Calculations on a substitutional P impurity at the Te site (site 6 of 6) in Cd3Hg2ZnTe6 (space group P1, no. 1) (1 in 18) with GAM (remark: doubtful: it includes the strain energy of another functional's geometry) yield a substitution energy E_sub of 1.58 eV.
Calculations on VFe2Sn3 (space group Cmmm, no. 65) with GGA-PBEsol yield an electronic DOS in a window of about ±0.4 eV centered on the Fermi energy of 0.894 states/eV per atom, a spin polarization P close to the Fermi level of 13.51 % and a largest local magnetic moment (spin contribution) of 1.825 μB.